Simulation summary

Compound; Space group; System; Method; Remark; Result
AsCoNi (010) surface; Pnma; 3.5 Å slab; v2-sregTM; -; net magnetic moment μ 0.50 μB per atom
Ga6PSb5; Pm; neutral Sb vacancy (site 1 of 5), 24-atom cell, from the pure elements; HSE06; doubtful: it includes the strain energy of another functional's geometry; energy of formation 3.37 eV
Au₄Ca₅Pd (110) surface; P4/mmm; 5.0 Å slab; r²SCAN; -; near-Fermi-level density of states (DOS, window half-width ≈ 0.2 eV) 0.611 states/eV per atom
Au₂TiZn₂ (001) surface; Cmcm; 6.5 Å slab; HSE06; doubtful: it includes the strain energy of another functional's geometry; surface energy 1.30 J m⁻²
Mo₂NbSe₄Te₂; -; Cr(Mo) defect (next to 6 Se) in a sheet, 1 in every 6 substituted; N12; doubtful: the cells may differ in a second way, such as a distortion that only some of them made, so their differences needn't come from the stated change; E_vac − EF 4.89 eV
CaCd₂Cs₂Te₄; P1̄; -; HSE06; -; "calculated largest energy gap near the Fermi level 2.363 eV; calculated energy gap between occupied and unoccupied states 2.363 eV"
AuSbSn₃; P2₁/c; -; rev-vdW-DF2; -; near-Fermi-level density of states (DOS, window half-width ≈ 0.4 eV) 0.404 states/eV per atom
Ta2W; -; (110) film, about 9 Å thick ({611} on the underlying cubic axes); WC; -; near-Fermi-level density of states (DOS, window half-width ≈ 0.2 eV) 1.011 states/eV per atom
AgCo₄Hf; F4̄3m; Rh(Co) defect, 1 in every 16 substituted; PBEsol; doubtful; total magnetization of the cell 17.39 μB
BaCuPS4; I-4; -; PET-OMat-S (machine-learned potential); -; ΔHf -0.83 eV/atom
AlHf₄P (101) surface; P4/mcc; 4.1 Å slab; r²SCAN; -; near-Fermi-level density of states (DOS, window half-width ≈ 0.2 eV) 0.870 states/eV per atom
Cs₄HgP₂ (112̄0) surface; R3̄m; 12.2 Å slab; r²SCAN; -; E_vac − E_CBM 1.36 eV
La₂Zn₂Zr₃ (112̄0) surface; R3m; 10.2 Å slab; r2SCAN+SOC; doubtful: it includes the strain energy of another functional's geometry; surface energy 1.18 J m⁻²
Ni₂Si₂Zr (100) surface; I4/mmm; 11.2 Å slab; mBEEF; -; near-Fermi-level density of states (DOS, window half-width ≈ 0.2 eV) 0.701 states/eV per atom
BiSb₃Y₄; Pm3̄m; neutral Sb(Bi) defect, 32-atom cell, chemical potentials of the pure elements; r2SCAN+rVV10; -; energy of formation -0.57 eV
CdO₂Rb₂ (001) surface; Pbcn; 6.3 Å slab; PBEsol; -; surface energy 0.26 J m⁻²
TaMo3; C2/m; -; vdW-DF3-opt2; doubtful: it includes the strain energy of another functional's geometry; ΔHf -0.12 eV/atom
AlCo₃Mn₂; Cmmm; -; MACE-MPA-0 (machine-learned potential); -; ΔHf -0.23 eV/atom
HfS₈SnV₂; Pm; -; BEEF-vdW; doubtful: it relaxed to a cell whose proportions differ from the given one's by over 8%; ΔHf -0.91 eV/atom
HgS₃Zn₂; R3; neutral v(Hg) defect (site 2 of 2), 24-atom cell, chemical potentials of the pure elements; HSE06; doubtful: it includes the strain energy of another functional's geometry; energy of formation 3.67 eV
Ti2TaNbC4; P4mm; (110) surface, 6.6 Å film; r²SCAN; -; "average nearest-neighbour interatomic distance 2.126 angstrom; separation of the film's two opposite outermost atomic planes 4.571 angstrom; smallest interatomic separation 2.076 angstrom"
Ga₃YZn; -; (100) film, approximately 8 Å thick; r²SCAN; -; E_vac − EF 4.23 eV
AuGa₂Mg₂; C2/m; Ag(Mg) defect (9-fold site), 1 in every 12 substituted; PET-MAD-S 1.6 (machine-learned potential); -; substitution energy 0.84 eV
AlC₂Nb₄Zn; P6̄m2; neutral Zn(C) defect, 32-atom cell, chemical potentials of the pure elements; r2SCAN+SOC; -; energy of formation 5.52 eV
monoclinic barium bismuthate; C2/m; W(Bi) defect (site 2 of 2), 1 in every 6 substituted; HSE06; -; calculated largest energy gap near the Fermi level 0.588 eV
NiSi₂Zr; Cmcm; -; SevenNet-l3i5 (machine-learned potential); -; bulk modulus K 158 GPa
Co₃V (0001) surface; R3̄m; 8.0 Å slab; PBEsol; doubtful; E_vac − EF 5.13 eV
Ga₂N₅Sc₃ (010) surface; Immm; 8.9 Å slab; HSE06; -; ionization potential (IP) 4.59 eV
BaIn₄Sb₂ (010) surface; C2/m; 7.6 Å slab; HSE06; -; calculated band gap 0.00 eV
BaP₄Pd₂ (100) surface; I4/mmm; 6.8 Å slab; r2SCAN+rVV10; doubtful; E_vac − EF 4.02 eV
In₃La₃Rh₂; P31m; Cd(In) defect, 1 in every 9 substituted; PBEsol; -; substitution energy 0.30 eV
CoCr₄NiS₈; I4̄m2; neutral Liᵢ defect, 28 atoms per supercell; PBEsol; doubtful; maximum host-atom displacement 0.171 angstrom